First-principles data

Compound; Symmetry; System; Functional; Remark; Result
V_O defect in amorphous In-Si oxide, In/Si = 14/1; -; -; HISS; "a learned potential made the glass; not checked against measurements; leaves out sites that trap nothing; some of its traps are shallow in r2SCAN, and may ionise in a larger cell"; "transition energy E(+2/0), standard deviation over sites 0.51 eV; SD of the (+2/0) CTL over sites, with any downhill hop taken in both charge states 0.36 eV; standard deviation over sites of the +2/0 transition level, both charges at one site 0.32 eV"
SiF₃–SbH₂ cluster model of Sb-doped silicon with its Si–Sb bond cleaved by OH⁻ in aqueous solution; -; 3 further explicit waters, etchant at 1 mol/L, associative path; DLPNO-CCSD(T)/CBS//B3LYP-D4 plus ωB97M-V/SMD solvation; this method missed its lab check; "Gibbs free energy barrier at 25 °C (largest rise from the reactants or any preceding minimum) 38.3 kJ/mol; common logarithm of the transition-state theory (TST) rate per bond per second in 1 molar etchant at 25 °C 6.1"
ZrSiO4; I41/amd; P on Si's site next to Y on Zr's site, charge +1, spin 1/2, about Cs symmetry, nucleus: P with 4 O at 1.53 to 1.54 Å, part of the defect, 5.29 Å from the atom with the most spin; DD-PBE0 on HSE06 geometries; the isotropic part lacks core polarization; "³¹P Fermi contact hyperfine constant -0.09 MHz; ³¹P dipolar HFC A_dip (A∥ = A_iso + 2A_dip) 0.16 MHz"
aluminum-doped rocksalt ZnO, dopant site fraction 12.5%, compensating cation-vacancy site fraction 6.25%; -; stress-free, one quasi-random Zn39Al6O48 cell; HSE06 on r²SCAN+rVV10 geometries; the same calculation in r2SCAN+rVV10 missed its lab check; energy difference from the wurtzite phase, E − E_wurtzite 173.5 meV per formula unit
amorphous In-Zn-O with In:Zn = 1:5; -; "Zn atom (bonded to 4 O; 2.18 Å from the defect) at an O vacancy (charge 0; the missing O was bonded to 4 Zn; nearest metals Zn at 1.6 Å, Zn at 1.8 Å, Zn at 1.8 Å, Zn at 2.2 Å and Zn at 2.7 Å)"; r2SCAN; "such values missed their lab check; a learned potential made the glass; it may ionize in a larger cell"; "⁶⁷Zn C_Q 18.2 MHz; EFG tensor asymmetry 0.47"
AlAs (aluminum arsenide); No. 216; under a constant hydrostatic pressure of 4 GPa, in shear on (111) along [11-2], other stresses relaxed, stress and strain counted from the hydrostatic state; r2SCAN; -; "τ_true(γ = 21%) 4.76 GPa; τ_true(γ = 24.5%) 5.14 GPa; τ_true(γ = 28%) 5.46 GPa; τ_true(γ = 31.5%) 5.70 GPa; τ_true(γ = 35%) 5.80 GPa; τ_true(γ = 38.5%) 5.85 GPa"
elementary step SiH₃CH₃* → SiH₂CH₃* + H* on CoSi₂(111) (Si termination) with N,N'-diisopropylacetamidinate pre-adsorbed at 1.3 per nm²; -; 1.49 nm² cell, iPr-amd: N,N'-diisopropylacetamidinate; optB88-vdW//rev-vdW-DF2; the same calculation in rev-vdW-DF2 missed its lab check on clean surfaces' barriers; "activation barrier relative to the adsorbed reactant 0.84 eV; Ea,rev (from separately adsorbed products) 1.35 eV; transition-state energy relative to the gas-phase reactant 0.46 eV"
bare W(110); -; one impact of a neutral 50 eV Ar atom, incident at 75° from the normal, on a line that passes 1.79 Å from W at the top and 1.24 Å from W at the top, slab at 0 K, depths below the host's highest atom, negative above it; r²SCAN molecular dynamics; one trajectory, not a mean; "depth of the projectile at t = 0.8 fs -4.28 Å; depth of the projectile at t = 5 fs -4.12 Å; depth of the projectile at t = 9.2 fs -3.95 Å; depth of the projectile at t = 13.4 fs -3.78 Å; depth of the projectile at t = 17.6 fs -3.61 Å; depth of the projectile at t = 21.8 fs -3.44 Å"
Al(C₂H₅)₃ adsorbed on Al-terminated Al₃Ta(110) precovered with 15.1 F per nm²; -; 1.4 nm² cell; optB88-vdW//rev-vdW-DF2; "the same calculation in rev-vdW-DF2 missed its lab check on clean surfaces; the surface itself rearranges; the layer has a lower arrangement that the search missed; the search may have missed a lower arrangement of the layer; may include a further rebuilding of the surface"; ΔE_ads (negative for stable adsorption) -1.26 eV
WSi₂ (tungsten silicide); No. 139; Fe_{Si} defect, rich limits set by the pure elements or spontaneous vacancies, ignoring other compounds; PBEsol on r²SCAN geometries; "not checked against measurements; may not be converged with the cell's size"; "solution energy of Fe under W-rich conditions, relative to bulk Fe 1.30 eV; solution energy of Fe under Si-rich conditions, relative to bulk Fe 1.97 eV"
zinc blende GaN with Be on 12.5% of the cation sites and Si on 12.5% of the cation sites; -; stress-free, one quasi-random Ga36Be6Si6N48 cell; HSE06 on r²SCAN+rVV10 geometries; not checked against measurements; "valence band edge relative to the wurtzite VBM, with levels aligned at the anions -0.37 eV; LUMO level relative to the wurtzite phase's LUMO, aligned at the anions -0.12 eV"
clean (001) face of TiSi₂ in the C54 structure; -; "C atom (in C6H7; bonded to H and 2 C, and to Ti of the surface; one of 4 alike) of reacted Pt(MeCp)Me3 (split into C3H9Pt (on Si and Ti) and C6H7 (on Ti)), coverage 0.64 per nm²"; RPBE ΔSCF on r²SCAN+rVV10 geometries; "not checked against measurements; the thin slab distorts; the surface is metastable, as it has a lower form; other products may be lower"; core-level C 1s binding-energy shift (relative to C bonded to H, 2 C and Pt in gaseous Pt(MeCp)Me3, a mean over 4 such atoms, after adding the adsorbate-free surface's work function) -2.00 eV
clean Al(110) surface after addition of 6.7 O/nm²; -; recoil ejection of Al from the surface, kick along the outward normal to the Al atom, which has 7 Al-Al and 4 Al-O bonds to the surface and lies 1.75 Å below the highest atom, 0.90 nm² cell at 0 K; PBEsol on r²SCAN geometries; the same calculation in r2SCAN missed its lab check on differences between elements' cohesive energies; vertical dissociation energy for removing a neutral aluminum atom at fixed geometry 8.85 eV
polar o-ZrO₂ co-doped on the cation sublattice with Sr (3.12%) and Mo (3.12%); -; stress-free, one quasi-random Zr30SrMoO64 cell, uniform polarization reversal with oxygen crossing the cation planes, through Pbcm; r²SCAN+rVV10; -; "mean anion displacement relative to the cations 0.712 Å; mean effective charge of an anion over its switching displacement -2.02 e"
dissociation of adsorbed CH₃OH into adsorbed CH₂OH and H on C₂H₅-precovered Ru(101̄5) (5.9 C₂H₅ per nm²); -; 1.35 nm² cell; optB88-vdW//rev-vdW-DF2; "the same calculation in rev-vdW-DF2 missed its lab check on clean surfaces' barriers; the layer has a lower arrangement that the search missed; the barrier may be too high, as the path starts above the reactants' lowest state; the layer rearranges into a higher form than its reference, and a lower one may exist; the search may have missed a lower arrangement of the layer"; "activation barrier relative to the adsorbed reactant 1.24 eV; transition-state energy relative to the gas-phase reactant 0.74 eV; ΔETS relative to the clean surface (gas-phase reference for both) 1.25 eV"
amorphous InGaZnO4 with 6.9 OH per nm²; -; loss peak (mostly the O-H stretch of OH bonded to Ga) in the infrared difference spectrum (after less before, reacting groups only, field normal to the surface, 20 cm-1 line width) of the step O-HfCl3* + H2O → O-HfCl2(OH)* + HCl (earlier: HfCl4 binds at O-H and loses Cl as HCl), 1.2 nm² cell; r²SCAN+rVV10; "not checked against measurements; one small patch, and a learned potential made the glass; other bonds also changed, which the equation doesn't show; the product may have lower forms"; IR band strength lost per cell, taken as that of one line with the same peak amplitude 7.7 km/mol